{"formula": "HoWB4", "sg": "Pbam, no. 55", "case": "neutral missing B atom, Wyckoff position 4h (0.11, 0.55, 0.5), in the B-rich limit", "xc": "r2SCAN", "formation enthalpy [eV]": 2.83}
{"formula": "Ni3In2Se2", "sg": "R-3m", "case": "neutral Se vacancy, Se-rich", "xc": "r2SCAN", "formation enthalpy [eV]": 2.32}
{"formula": "CaMo6S8", "sg": "R-3, no. 148", "case": "neutral missing Mo atom, Mo-rich", "xc": "r2SCAN", "formation enthalpy [eV]": 2.57}
{"formula": "SrAl4O7", "sg": "C2/c, no. 15", "case": "neutral missing Al atom, Wyckoff position 8f (0.12, 0.44, 0.77), in the Al-rich limit", "xc": "r2SCAN", "formation enthalpy [eV]": 12.60}
{"formula": "Ba7Ir6O19", "sg": "C2/m, no. 12", "case": "neutral missing O atom, 4i site at (0.2, 0, 0.11), O-rich conditions", "xc": "r2SCAN", "formation enthalpy [eV]": 2.80}
{"formula": "TiW3", "sg": "Fm-3m", "case": "neutral W vacancy, site 8c at 0.25 0.25 0.25, W-rich", "xc": "r2SCAN", "formation enthalpy [eV]": 3.41}
{"formula": "AgCd2GaTe4", "sg": "I-42m, no. 121", "case": "neutral missing Ga atom, Ga-rich", "xc": "r²SCAN+rVV10", "formation enthalpy [eV]": 3.00}
{"formula": "W6Co6C", "sg": "Fd-3m", "case": "neutral C vacancy, C-rich", "xc": "r2SCAN", "formation enthalpy [eV]": 2.58}
{"formula": "BiSbS3", "sg": "Pnma, no. 62", "case": "neutral missing S atom, Wyckoff position 4c at (0.38, 0.25, 0.56), S-rich limit", "xc": "r²SCAN+rVV10", "formation enthalpy [eV]": 1.78}
{"formula": "rutile (TiO2)", "case": "neutral missing Ti atom, Ti-rich", "xc": "r2SCAN", "formation enthalpy [eV]": 14.01}
{"formula": "LaTa3O9", "sg": "P21/m", "case": "neutral O vacancy, site 2e at 0.08 0.25 0.99, O-rich", "xc": "r2SCAN", "formation enthalpy [eV]": 6.01}
{"formula": "beta-MgMoO4", "case": "neutral missing Mo atom, Wyckoff position 4h (0, 0.25, 0.5), in the Mo-rich limit", "xc": "r2SCAN", "formation enthalpy [eV]": 11.77}
{"formula": "Al8C3N4", "sg": "R-3m, no. 166", "case": "neutral missing N atom, Wyckoff position 6c at (0, 0, 0.1), N-rich limit", "xc": "r2SCAN", "formation enthalpy [eV]": 4.40}
{"formula": "3R-GaSe", "case": "neutral missing Se atom, Wyckoff position 3a at (0, 0, 0.48), Se-rich limit", "xc": "r²SCAN+rVV10", "formation enthalpy [eV]": 3.13}
{"formula": "BaNb4O6", "sg": "P4/mmm, no. 123", "case": "neutral missing Ba atom, Ba-rich", "xc": "r2SCAN", "formation enthalpy [eV]": 4.14}
{"formula": "CsAuO", "sg": "I4/mmm", "case": "neutral O vacancy, O-rich", "xc": "r²SCAN+rVV10", "formation enthalpy [eV]": 2.68}
{"formula": "BiZn2VO6", "sg": "P-1, no. 2", "case": "neutral missing vanadium atom, V-rich", "xc": "r2SCAN", "formation enthalpy [eV]": 12.43}
{"formula": "chalcopyrite In0.5Al0.5As", "sg": "I-42d, no. 122", "case": "neutral missing As atom, As-rich", "xc": "r²SCAN+rVV10", "formation enthalpy [eV]": 3.67}
{"formula": "ZrNi4In", "sg": "F-43m", "case": "neutral Zr vacancy, Zr-rich", "xc": "r2SCAN", "formation enthalpy [eV]": 2.24}
{"formula": "B2 YMg", "case": "neutral missing Mg atom, Mg-rich", "xc": "r2SCAN", "formation enthalpy [eV]": 1.56}
{"formula": "BaYCuS3", "sg": "Cmcm, no. 63", "case": "neutral missing Ba atom, Ba-rich", "xc": "r2SCAN", "formation enthalpy [eV]": 6.04}
{"formula": "BaSb2", "sg": "P21/m", "case": "neutral Sb vacancy, site 2e at 0.45 0.25 0.9, Sb-rich", "xc": "r²SCAN+rVV10", "formation enthalpy [eV]": 0.72}
{"formula": "Ca2ZnSi2O7", "sg": "P-421m", "case": "neutral Zn vacancy, Zn-rich", "xc": "r2SCAN", "formation enthalpy [eV]": 6.79}
{"formula": "FeAl6", "sg": "Cmcm, no. 63", "case": "neutral missing Fe atom, Fe-rich", "xc": "r2SCAN", "formation enthalpy [eV]": 2.31}
{"formula": "CdAl4As4S", "sg": "R3m, no. 160", "case": "neutral missing Al atom, Wyckoff position 3a at (0, 0, 0.2), Al-rich limit", "xc": "r2SCAN", "formation enthalpy [eV]": 4.61}
{"formula": "Ca6Ni2Ag", "sg": "Immm", "case": "neutral Ni vacancy, site 4g at 0 0.12 0, Ni-rich", "xc": "r2SCAN", "formation enthalpy [eV]": 0.25}
{"formula": "cubic ScB12", "case": "neutral missing B atom, B-rich", "xc": "r2SCAN", "formation enthalpy [eV]": 2.84}
{"formula": "orthorhombic Cu2GeSe3", "case": "neutral missing Cu atom, Cu-rich", "xc": "r2SCAN", "formation enthalpy [eV]": 0.29}
{"formula": "CaZn2Si2", "sg": "I4/mmm, no. 139", "case": "neutral missing Si atom, Si-rich", "xc": "r2SCAN", "formation enthalpy [eV]": 0.67}
{"formula": "β-CrPO4", "case": "neutral missing O atom, Wyckoff position 8f (0, 0.25, 0.04), in the O-rich limit", "xc": "r²SCAN+U", "formation enthalpy [eV]": 4.53}
{"formula": "C3H9F6N3O2V2", "sg": "P2221", "case": "neutral H vacancy, site 4e at 0.31 0.12 0.34, H-rich", "xc": "r²SCAN+U+rVV10", "formation enthalpy [eV]": 2.50}
{"formula": "fluorite-type CoSi2", "sg": "Fm-3m, no. 225", "case": "neutral missing Si atom, Si-rich", "xc": "r2SCAN", "formation enthalpy [eV]": 2.35}